formula	space group	method	remark	mixing energy relative to Sr2Cu3O5 and Sr2Cu3S5 in the Immm structure [meV atom⁻¹]
Sr2Cu3S3O2	#44	LDA	doubtful: the cell and its end members may not have kept one structure	141.1